B-type Sc2O3 (C2/m), (100) surface, 10.8 Å film
functional: rigid-ion Morse (force field)
surface formation energy: 1.4 J m-2

RbInS2 (I-42d), (110) surface, 10.4 Å film
functional: MACE-MPA-0 (machine-learned potential)
surface formation energy: 0.3 J m-2

PtPd (I41/amd), (110) surface, 8.4 Å film
functional: rev-vdW-DF2
remark: doubtful: it includes the strain energy of another functional's geometry
surface formation energy: 2.2 J m-2

cubic SrH2 (strontium dihydride) (Fm-3m, no. 225), (110) slab, 10.4 Å film
functional: GGA-PBE
surface formation energy: 0.5 J m-2

orthorhombic SiGeO4 (010) (Cmmm, no. 65), 9.3 Å film
functional: rigid-ion Morse (force field)
surface formation energy: 2.0 J m-2

rock-salt indium(III) nitride (110) (Fm-3m, no. 225), 9.8 Å film
functional: MACE-MPA-0 (machine-learned potential)
surface formation energy: 1.5 J m-2

monoclinic Li3Ga2AlO6 (lithium gallium aluminum oxide) (C2/m, no. 12), (100) slab, 4.3 Å film
functional: LDA
surface formation energy: 1.8 J m-2

monoclinic Co3Pd4 intermetallic (C2/m, no. 12), (100) slab, 10.5 Å film
functional: EAM (force field)
surface formation energy: 1.8 J m-2

hexagonal lutetium(III) oxide (0001), 5.8 Å film
functional: PBE+D3(BJ)
remark: doubtful: it includes the strain energy of another functional's geometry
surface formation energy: 1.0 J m-2

tetragonal TiAu4 intermetallic (I4/m, no. 87), (110) slab, 4.5 Å film
functional: PET-MAD-S 1.6 (machine-learned potential)
surface formation energy: 1.1 J m-2

monoclinic InGaO3 (001) (C2/m, no. 12), 17.9 Å film
functional: r²SCAN
remark: doubtful: it includes the strain energy of another functional's geometry
surface formation energy: 1.6 J m-2

monoclinic Pd4GeSi (100) (C2/m, no. 12), 13.2 Å film
functional: GGA-PBE
remark: doubtful: it includes the strain energy of another functional's geometry
surface formation energy: 0.9 J m-2